Crystal & System & Method & Remark & Result \\
\hline
polar Pca2₁ phase of Hf0.5Zr0.5O2 with 6.25 cat.% La and Cl on 3.12% of anion sites & no applied stress, one SQS realization with cell contents Hf15Zr15La2O62Cl2 & r²SCAN & - & tr(ε^S)/3 (static, relative) 24.9; static dielectric tensor component ε11 at fixed strain, with 1 along the long axis a 22.1; ε22^S (static) 25.8; static dielectric constant along the polar c axis at fixed strain 26.7 \\
polar Pca2₁ phase of Hf0.5Zr0.5O2 with 3.12 cat.% Y and F on 1.56% of anion sites & no applied stress, one SQS realization with cell contents Zr16Hf15YO63F & PBEsol & - & tr(ε^S)/3 (static, relative) 24.1; static dielectric tensor component ε11 at fixed strain, with 1 along the long axis a 21.1; ε22^S (static) 26.4; static dielectric constant along the polar c axis at fixed strain 24.8 \\
monoclinic (P21/c) HfO2 with Y on 6.25% of the cation sites and Mo on 3.12% of the cation sites & stress-free, one quasi-random Hf29Y2MoO64 cell & r2SCAN+rVV10 & - & tr(ε^S)/3 (static, relative) 18.1; smallest principal component of the clamped static dielectric tensor 14.6; intermediate principal static κ at fixed strain 19.0; maximum principal value of the clamped static dielectric tensor (constant strain) 20.9 \\
polar Pca2₁ phase of ZrO2 with 3.12 cat.% Sc and H on 1.56% of anion sites & no applied stress, one SQS realization with cell contents Zr31ScO63H & PBEsol & - & tr(ε^S)/3 (static, relative) 26.0; static dielectric tensor component ε11 at fixed strain, with 1 along the long axis a 22.3; ε22^S (static) 28.2; static dielectric constant along the polar c axis at fixed strain 27.4 \\
rock-salt MgO supercell with 8 of its 16 Mg atoms replaced by Zn & monodomain at 0 K and constant strain, one unstressed quasi-random configuration, SG P1, pseudocubic lattice parameters a ≤ b ≤ c & PBEsol & the same calculation in r2SCAN+rVV10 missed its lab check; r2SCAN+rVV10 misses the rise in permittivity seen in real (Be,Mg)O films & isotropic average of the static dielectric tensor 16.3; zero-frequency relative permittivity along a 16.1; static relative permittivity along the b axis 16.4; εc(0) 16.4 \\
HfO2 in the polar orthorhombic (Pca2₁) phase with anion-site C (3.12%) and compensating vacancies on 3.12% of the O sites & Hf32C2O60 supercell, zero stress & HSE06 & - & tr(ε^S)/3 (static, relative) 22.3; static dielectric tensor component ε11 at fixed strain, with 1 along the long axis a 19.3; ε22^S (static) 23.9; static dielectric constant along the polar c axis at fixed strain 23.7 \\
Ruddlesden-Popper Sr4Zr3O10 & (001) film at -2% biaxial strain, space group P21/c, the ideal Ruddlesden-Popper cell's axes a ≤ b, single domain at 0 K and fixed strain & LDA & not checked against measurements; the Ruddlesden-Popper cell can't hold tilts that may lower it & isotropic average of the static dielectric tensor 28.1; through-thickness static relative permittivity 23.1; zero-frequency relative permittivity along a 30.6; static relative permittivity along the b axis 30.6; εc(0) 23.1 \\
tetragonal P42/nmc ZrO2 with Sc and W substituting 6.25% and 3.12% of the cations, respectively & no applied stress, one SQS realization with cell contents Zr29Sc2WO64 & PBEsol & the same calculation in r2SCAN+rVV10 missed its lab check; the cell is held, and may deform if free & tr(ε^S)/3 (static, relative) 51.5; smallest principal component of the clamped static dielectric tensor 21.4; intermediate principal static κ at fixed strain 60.0; maximum principal value of the clamped static dielectric tensor (constant strain) 73.0 \\
tetragonal (P42/nmc) Hf0.75Zr0.25O2 with Ca on 3.12% of the cation sites and compensating vacancies on 1.56% of the O sites & stress-free, one quasi-random Hf23Zr8CaO63 cell & LDA & the same calculation in r2SCAN+rVV10 missed its lab check; linear only in small fields; functionals disagree widely & tr(ε^S)/3 (static, relative) 47.4; smallest principal component of the clamped static dielectric tensor 20.4; intermediate principal static κ at fixed strain 56.4; maximum principal value of the clamped static dielectric tensor (constant strain) 65.3 \\
polar orthorhombic (Pca21) HfO2 with Ce on 12.5% of the cation sites & (001) film at -2% biaxial strain, one quasi-random Hf28Ce4O64 cell & r2SCAN+rVV10 & not checked against measurements & tr(ε^S)/3 (static, relative) 22.1; static relative permittivity εr along the film normal at constant strain 24.0; direction-averaged optical permittivity 5.03; static dielectric tensor component ε11 at fixed strain, with 1 along the long axis a 19.4; ε22^S (static) 22.8; static dielectric constant along the polar c axis at fixed strain 24.0 \\
MgO/ZnO superlattice (rock salt, (001) orientation) & 2/2 cation-plane period, relaxed to zero stress, P4/nmm symmetry, pseudocubic axes a ≤ b, monodomain at 0 K with the strain fixed & LDA & not checked against measurements; r2SCAN+rVV10 misses the rise in permittivity seen in real (Be,Mg)O films & isotropic average of the static dielectric tensor 15.0; zero-frequency relative permittivity along the layer normal 14.0; zero-frequency relative permittivity along a 15.5; static relative permittivity along the b axis 15.5; εc(0) 14.0 \\
O-deficient, Gd-doped monoclinic Hf0.25Zr0.75O2 (P21/c), 6.25% of cation sites holding Gd and 1.56% of O sites empty for charge neutrality & no applied stress, one SQS realization with cell contents Zr23Hf7Gd2O63 & r²SCAN & - & tr(ε^S)/3 (static, relative) 19.3; smallest principal component of the clamped static dielectric tensor 16.4; intermediate principal static κ at fixed strain 19.9; maximum principal value of the clamped static dielectric tensor (constant strain) 21.6 \\
t-Hf0.5Zr0.5O2 (P42/nmc) with 3.12% N on the anion sites and 1.56% compensating O vacancies (per O site) & polar-phase (111) in-plane lattice, ε∥ = -2%, this phase in its lowest-energy epitaxial orientation, single quasirandom Hf16Zr16O61N2 supercell & LDA & the same calculation in r2SCAN+rVV10 missed its lab check; the tetragonal cell is distorted, and is tetragonal only on average; linear only in small fields; functionals disagree widely & tr(ε^S)/3 (static, relative) 38.8; static κ normal to the film at fixed strain, fourfold axis about 55° off the film normal 50.3; smallest principal component of the clamped static dielectric tensor 20.8; intermediate principal static κ at fixed strain 33.3; maximum principal value of the clamped static dielectric tensor (constant strain) 62.4 \\
P42/nmc tetragonal HfO2:(Y,H), Y on 3.12% of cation sites, H on 1.56% of anion sites & no applied stress, one SQS realization with cell contents Hf31YO63H & r2SCAN+rVV10 & this method missed its lab check; functionals disagree widely & tr(ε^S)/3 (static, relative) 89.8; smallest principal component of the clamped static dielectric tensor 17.3; intermediate principal static κ at fixed strain 123.6; maximum principal value of the clamped static dielectric tensor (constant strain) 128.5 \\
rock-salt MgO supercell with 2 of its 16 Mg atoms replaced by Zn & one quasi-random cell, stress-free, space group Fmmm, pseudocubic axes a ≤ b ≤ c, single domain at 0 K and fixed strain & r2SCAN+rVV10 with PBEsol's Born charges and ε∞ & this method missed its lab check; r2SCAN+rVV10 misses the rise in permittivity seen in real (Be,Mg)O films & isotropic average of the static dielectric tensor 10.5; zero-frequency relative permittivity along a 10.5; static relative permittivity along the b axis 10.6; εc(0) 10.6 \\
perovskite CaTiO3:Mg,Nb (1 Mg_Ti + 2 Nb_Ti per 8 f.u.) & 0 K clamped monodomain response, lowest-energy atomic arrangement found, zero-stress geometry in P1, axes apc ≤ bpc ≤ cpc & r2SCAN+rVV10 with PBEsol's Born charges and ε∞ & this method missed its lab check; the cell is polar, so this may be a frozen ferroelectric's response; r2SCAN+rVV10 overestimates undoped CaTiO3's permittivity & isotropic average of the static dielectric tensor 154; zero-frequency relative permittivity along a 155; static relative permittivity along the b axis 212; εc(0) 95.4 \\
perovskite BaTiO3 with 1 In for Ti and 1 Ta for Ti in 8 formula units & lowest arrangement found, stress-free, space group Cm, pseudocubic axes a ≤ b ≤ c, single domain at 0 K and fixed strain & PBEsol & the same calculation in r2SCAN+rVV10 missed its lab check; the cell is polar, so this may be a frozen ferroelectric's response & isotropic average of the static dielectric tensor 53.5; zero-frequency relative permittivity along a 65.7; static relative permittivity along the b axis 65.7; εc(0) 29.0 \\
Ruddlesden-Popper Sr4Ti3O10 with 1 Sr replaced by Ca per 2 formula units & stress-free, space group P1, the ideal Ruddlesden-Popper cell's axes a ≤ b, single domain at 0 K and fixed strain & LDA & the same calculation in r2SCAN+rVV10 missed its lab check; the cell is polar, so this may be a frozen ferroelectric's response & isotropic average of the static dielectric tensor 111; zero-frequency relative permittivity along a 167; static relative permittivity along the b axis 128; εc(0) 37.3 \\
polar o-HfO2 co-doped on the cation sublattice with Y (6.25%) and W (3.12%) & no applied stress, one SQS realization with cell contents Hf29Y2WO64 & LDA & - & tr(ε^S)/3 (static, relative) 21.8; static dielectric tensor component ε11 at fixed strain, with 1 along the long axis a 19.5; ε22^S (static) 24.3; static dielectric constant along the polar c axis at fixed strain 21.6 \\
tetragonal (P42/nmc) Hf0.5Zr0.5O2 with Gd on 6.25% of the cation sites, Ge on 3.12% of the cation sites and compensating vacancies on 1.56% of the O sites & stress-free, one quasi-random Zr15Hf14Gd2GeO63 cell & r2SCAN+rVV10 & this method missed its lab check & tr(ε^S)/3 (static, relative) 35.2; smallest principal component of the clamped static dielectric tensor 20.6; intermediate principal static κ at fixed strain 40.6; maximum principal value of the clamped static dielectric tensor (constant strain) 44.4 \\